DFT results

Task: estimate the r2SCAN meta-GGA result for La2Rh4Sb3Te in P-4m2, No. 115.
Answer: N_5p(E_F) of Te in states/(eV·Te atom) 0.28

Q: What does r2SCAN meta-GGA give for FeCoNi3 in Cmcm, No. 63?
A: The 44 component of the elastic stiffness tensor in Voigt notation is 170 GPa, the 55 component of the elastic stiffness tensor in Voigt notation is 141 GPa and the 66 component of the elastic stiffness tensor in Voigt notation is 134 GPa.

Task: estimate the r2SCAN meta-GGA result for Y2MnCo in Amm2, No. 38.
Answer: enthalpy of formation 0.00 eV/atom

Task: estimate the r2SCAN meta-GGA result for NiAgAs2 in P-3m1, No. 164.
Answer: interband contribution to ε_2 at 0.5 eV 26, interband contribution to ε_2 at 0.75 eV 25, interband contribution to ε_2 at 1 eV 27, interband contribution to ε_2 at 1.25 eV 29, interband contribution to ε_2 at 1.5 eV 31 and interband contribution to ε_2 at 2 eV 25